DFT results

Formula & Space group & Method & Result \\
\hline
CeRb$_{2}$Se$_{3}$ & C2/m & r2SCAN + spin-orbit coupling & r2SCAN gap with the coupling 1.08 eV \\
Mn(O2)F4 & P-1 & r2SCAN+rVV10 & electrons per atom (filled shells, Mn 3d) 4.7; band centre from the Fermi level (filled shells, Mn 3d) -4.29 eV; electrons per atom (filled shells, O 2p) 3.6; band centre from the Fermi level (filled shells, O 2p) -5.78 eV; electrons per atom (filled shells, F 2p) 5.5; band centre from the Fermi level (filled shells, F 2p) -4.17 eV \\
AsH$_{3}$NNaO$_{3}$ & P6$_{3}$ & r2SCAN shifted to the HSE06 gap & onset of direct absorption at 1 per μm 6.34 eV; computed onset above band gap 0.42 eV; onset of direct absorption at 10 per μm 6.73 eV; direct absorption at 589 nm 0.00 per μm; efficiency of an ideal solar cell 0.5 μm thick by direct absorption 0.0 % \\
AsClFeO$_{2}$ & P2$_{1}$/m & r2SCAN+U & mean Bader charge (Fe) 1.45 e; mean Bader charge (As) 1.80 e; mean Bader charge (O) -1.26 e; mean Bader charge (Cl) -0.72 e \\